DFT results

crystal & symmetry & theory & result \\
\hline
Zn$_3$Pd$_2$Ti & P4mm & r²SCAN & formation enthalpy -0.43 eV per atom \\
Co$_4$CaP$_2$ & P4$_2$/mnm & r²SCAN & Ca-3d N(E$_F$) per eV per Ca atom 0.16; Co-3d N(E$_F$) per eV per Co atom 1.04; P-3p N(E$_F$) per eV per P atom 0.22 \\